Calculations on C$_{13}$H$_{10}$Cl$_{5}$NO in P$\bar{1}$, #2 with r2SCAN+rVV10 yield a 2p orbital population per N atom (occupied states) of 3.4, an occupied N 2p band center relative to the valence band maximum of -3.98 eV, a 3p orbital population per Cl atom (occupied states) of 5.0 and an occupied Cl 3p band center relative to the valence band maximum of -3.52 eV.
With HSE06 hybrid DFT, we obtain for FeTiMoO6 in #102 a magnitude of the largest Fe magnetic moment within atomic spheres of 3.57 μ_B.
With r2SCAN meta-GGA, we obtain for Ag$_{2}$O$_{4}$P in P$\bar{1}$, #2 a distance to the convex hull of 23 meV/atom, an atomisation energy per atom of 4.24 eV atom⁻¹ and a D$_{calc}$ of 5.45 g/cm^3.
With r2SCAN meta-GGA, we obtain for GeNb$_{4}$Ni in P4/mcc, #124 an optical absorption per unit volume of a small spherical particle in water between 400 and 700 nm of 11 μm²/μm³ and an optical absorption per unit volume of a small spherical particle in water between 700 and 1350 nm of 3.4 μm²/μm³.
With r2SCAN+rVV10, we obtain for Tl3PaPu2Se6 in C2/m a Pa–Se nearest-neighbor distance of 2.87 Å, a Pu–Se nearest-neighbor distance of 2.96 Å and a Tl–Se nearest-neighbor distance of 3.29 Å.
With r2SCAN meta-GGA, we obtain for RhSTe in P2$_{1}$/c, #14 an optical absorption per unit volume of a small spherical particle in water between 400 and 700 nm of 9.9 μm²/μm³ and an optical absorption per unit volume of a small spherical particle in water between 700 and 1350 nm of 7.7 μm²/μm³.
With r2SCAN+U shifted to the HSE06 gap, we obtain for Na2CeCo3F12 in #166 a static index of refraction (electronic only) of 1.47, an electronic dielectric constant of 2.16, a real refractive index (589 nm) of 1.49, a birefringence in the long-wavelength limit of 0.011, an optical birefringence at 589 nm of 0.016 and a direct absorption onset at α = 1 μm⁻¹ of 2.92 eV.
With r2SCAN meta-GGA, we obtain for Ag$_{3}$S$_{8}$TeY$_{3}$ in R$\bar{3}$m, #166 a 4d orbital population per Ag atom (occupied states) of 9.9, an occupied Ag 4d band center relative to the valence band maximum of -2.78 eV, a 4d orbital population per Y atom (occupied states) of 1.7, a 5s orbital population per Te atom (occupied states) of 2.0, an occupied Te 5s band center relative to the valence band maximum of -11.20 eV and a 5p orbital population per Te atom (occupied states) of 2.9.
Calculations on AsCo$_{2}$HO$_{5}$ in Pnnm, #58 with r2SCAN+U yield an absolute value of eQV_zz/h at the arsenic nucleus of 12.6 MHz and a highest NQR transition frequency for As of 7.14 MHz.
With r2SCAN+rVV10, we obtain for Br$_{8}$NaTc$_{2}$ in P$\bar{1}$, #2 a mean atomic volume of 28.0 Å³ per atom.
With r2SCAN meta-GGA, we obtain for Cd$_{2}$Cl$_{4}$F$_{3}$Rb$_{3}$ in Imm2, #44 a r2SCAN gap without SOC of 3.96 eV.
With r2SCAN+rVV10, we obtain for PuRbS$_{4}$V in P2$_{1}$/m, #11 an absolute local spin moment on Pu including SOC of 4.58 μ_B, an absolute local spin moment on V including SOC of 0.86 μ_B and a total spin moment (SOC included) of 5.85 μB per formula unit.